Simulation summary

| crystal | symmetry | case | method | result |
|---|---|---|---|---|
| w-BN | P63mc | +2% biaxial strain in the (0001) plane | PET-MAD-S 1.6 (machine-learned potential) | total energy per atom referenced to zero strain 14.30 meV/atom; average in-plane stress (σ_xx + σ_yy)/2 (tensile > 0) 18.77 GPa |
| Nb2TiVO8 | No. 47 | (001)-plane biaxial strain: +1.5% | MACE-MPA-0 (machine-learned potential) | total energy per atom referenced to zero strain 6.306 meV/atom; average in-plane stress (σ_xx + σ_yy)/2 (tensile > 0) 5.646 GPa |
| cubic BaTiO3 | No. 221 | (110)-plane biaxial strain: -0.75% | rigid-ion Morse (force field) | total energy per atom referenced to zero strain 1.590 meV/atom; average in-plane stress (σ_xx + σ_yy)/2 (tensile > 0) -2.678 GPa |
| Ru3IrO8 | P2/m | +4.5% shear strain between [100] and [001] | GFN1-xTB (tight binding) | total energy per atom referenced to zero strain 7.200 meV/atom; shear stress 4.928 GPa |